DFT-LDA gives the (001) surface of Sc2TiNbGe2 [P-4m2] (14.6 Å film) a work function φ of 3.15 eV. GGA-PBEsol gives the Ge2NiPdPt2 (11-20) surface [P3m1] (4.0 Å slab) a work function φ of 4.91 eV. WC gives the (100) surface of Hf2PtGa2 [C2/m] (9.0 Å film) a work function φ of 4.26 eV. r2SCAN meta-GGA predicts that the CrIr (110) surface [P4/mmm] (5.6 Å slab) (remark: doubtful: the run may have ended in a false, metastable or unconverged electronic or spin state) has a work function φ of 5.03 eV. r2SCAN meta-GGA predicts that the Cu6HfZr (11-20) surface [R-3] (7.4 Å slab) has a work function φ of 4.73 eV. SCAN+rVV10 gives the AsBiPd (001) surface [P213] (9.5 Å slab) a work function φ of 4.64 eV. MS-B86bl gives a (110)-oriented film of PtSc2Sn (~9 Å thick, indexed on the ordered crystal's axes, outermost Sc replaced by Zr) a work function φ of 3.73 eV. r2SCAN meta-GGA predicts that the Ag2Pd5 (110) surface [C2/c] (9.0 Å slab) has a work function φ of 4.67 eV. WC predicts that a (11-20)-oriented film of AlB2 (roughly 8 angstroms thick) has a work function φ of 4.92 eV. HSE06 hybrid DFT predicts that the BaInPdSn2 (100) surface [I4mm] (9.7 Å slab) has a work function φ of 3.56 eV. GGA-PBEsol predicts that the (001) surface of Ag4Zn2Ga5 [C2/m] (12.6 Å film) has a work function φ of 4.51 eV. SOGGA gives the IrLa2Pd (110) surface [Fm-3m] (7.6 Å slab) a work function φ of 2.98 eV. r2SCAN meta-GGA predicts that the O12Sc6Ta (10-11) surface [R-3] (11.8 Å slab) has a work function φ of 6.85 eV. GGA-PBEsol predicts that the MgNi2Sc3 (110) surface [P4/mmm] (6.7 Å slab) has a work function φ of 3.50 eV. TASK gives the CrRu3 (100) surface [Imm2] (8.0 Å slab) a work function φ of 3.75 eV. r2SCAN meta-GGA predicts that the (10-10) surface of Sc3Pt2 [P-3m1] (7.9 Å film) has a work function φ of 3.86 eV. DFT-LDA gives the AgBaMg2Si (100) surface [I4mm] (4.5 Å slab) a work function φ of 2.63 eV. WC gives the CaFe2PSi (100) surface [I4mm] (3.9 Å slab) a work function φ of 3.61 eV. r2SCAN meta-GGA predicts that the (001) surface of CrB4 [Pnnm] (5.7 Å film) has a work function φ of 4.67 eV. optB88-vdW predicts that a (100)-oriented film of CoRh2Se6 (film thickness ~9 Å, plane indexed on the ordered lattice) has a work function φ of 5.08 eV. In experiments on Mo2C (phase not stated), the work function is 4.74 eV. r2SCAN meta-GGA gives the (10-10) surface of Mo2C [P-31m] (9.0 Å film) a work function φ of 4.47 eV. mTASK gives the CuNi3 (100) surface [Imm2] (7.4 Å slab) a work function φ of 3.62 eV. r2SCAN meta-GGA gives the N5Ti2V2Zr (001) surface [I4/mmm] (10.6 Å slab) a work function φ of 2.96 eV. r2SCAN+SOC gives a (0001)-oriented film of Li (thickness of about 15 Å, with substitution of the outermost Li by Mg) a work function φ of 3.98 eV.